Calculated properties

Ga₅N₄P in I4̄m2 was studied in PBEsol, where its volume equals 12.8 Å³/atom.